Calculated properties

Q: What does DFT (r2SCAN) give for ZnRh5Y2B2 in P4/mbm?
A: The permittivity at 633 nm (ε1) is 2.2 and the permittivity at 633 nm (ε2) is 20.

Task: estimate the DFT (r2SCAN) result for Au3RuNb10Ta2 in Pmmm.
Answer: permittivity at 633 nm (ε1) -7.1 and permittivity at 633 nm (ε2) 36

Q: What does DFT (r2SCAN) give for ZnPtRhNi in I-4m2?
A: The permittivity at 633 nm (ε1) is -8.0 and the permittivity at 633 nm (ε2) is 27.

Q: What does DFT (r2SCAN) give for AlZr2Y in Cmcm?
A: The permittivity at 633 nm (ε1) is -3.7 and the permittivity at 633 nm (ε2) is 14.